First-principles data

MgSc3O (space group No. 221), neutral vacant O site, 40-atom supercell
functional: LDA
average DOS within approximately ±0.4 eV of the Fermi level: 0.830 states/eV per atom

Fe6Co5Ni, (10-10) thin film, slab thickness ca. 10 Å, Miller indices {211} referred to the underlying cubic lattice
functional: HSE06
computed electronic band gap: 0.00 eV

Cu2HgGeS2Se2 (space group No. 5), Bi substituting for Se, 1 in every 8 substituted
functional: optB88-vdW
computed occupied-unoccupied gap: 0.000 eV

MgRu2Al3 (space group No. 123), (101) face, film 11.7 angstroms in thickness
functional: HISS
work function Φ: 3.76 eV

perovskite calcium ferrate(IV) (space group No. 62)
functional: HSE06
computed electronic band gap: 0.00 eV

Ba3Sr3BiSb2Cl3 (space group No. 8)
functional: PBEsol
heat of formation: -1.57 eV/atom

La3RhPt2Sn3 (space group P-62m)
functional: PBEsol
average DOS within approximately ±0.2 eV of the Fermi level: 0.355 states/eV per atom
modulus of rigidity (Hill average): 49.98 GPa
E_VRH: 129.7 GPa
elastic stiffness c11: 163.6 GPa
elastic stiffness c12: 62.88 GPa
elastic stiffness c13: 84.52 GPa

Sn2TeSe6, neutral Se-on-Sn antisite defect in a sheet, 27-atom host supercell, chemical potentials taken from the elemental phases
functional: PBEsol
defect formation energy: 1.56 eV